Within AMSET without the carriers' screening of phonons (r2SCAN's bands fitted to HSE06's, with spin-orbit coupling), Cd₄In₆Sb₁₂Te (space group #217) (temperature: 300, bands: hse06, carriers: electrons, doping: 19) is found to have an AMSET electron drift mobility at T = 300 K of 104 cm²/(V s), an AMSET electron mobility along the second-best axis at 300 K of 104 cm²/(V s), a Fröhlich scattering fraction for electrons in the impurity-free crystal at 300 K of 82 %, a polar optical phonon scattering rate of electrons in the pure crystal at 300 K of 14.2 per ps, a μ_n from AMSET at 300 K and 10¹⁹ electrons/cm³ of 59 cm²/(V s) and a σ (AMSET, n_e = 10¹⁹ cm⁻³, T = 300 K) of 94 S/cm.
Within AMSET (r2SCAN's bands fitted to HSE06's, without spin-orbit coupling), Mg4GeO6 (space group R-3m) (temperature: 300, bands: hse06, carriers: electrons, doping: 19) is found to have an AMSET electron drift mobility at T = 300 K of 47 cm²/(V s), an AMSET electron mobility along the second-best axis at 300 K of 45 cm²/(V s), a Fröhlich scattering fraction for electrons in the impurity-free crystal at 300 K of 99 %, a polar optical phonon scattering rate of electrons in the pure crystal at 300 K of 93.3 per ps, a μ_n from AMSET at 300 K and 10¹⁹ electrons/cm³ of 68 cm²/(V s) and a σ (AMSET, n_e = 10¹⁹ cm⁻³, T = 300 K) of 108 S/cm.
Within AMSET (r2SCAN's bands fitted to HSE06's, with spin-orbit coupling), beryllium hydride (BeH₂) (space group #136) (temperature: 300, bands: hse06, carriers: electrons, doping: 19) is found to have an AMSET electron drift mobility at T = 300 K of 193 cm²/(V s), an AMSET electron mobility along the second-best axis at 300 K of 244 cm²/(V s), a Fröhlich scattering fraction for electrons in the impurity-free crystal at 300 K of 36 %, a polar optical phonon scattering rate of electrons in the pure crystal at 300 K of 5.7 per ps, a μ_n from AMSET at 300 K and 10¹⁹ electrons/cm³ of 148 cm²/(V s) and a σ (AMSET, n_e = 10¹⁹ cm⁻³, T = 300 K) of 237 S/cm.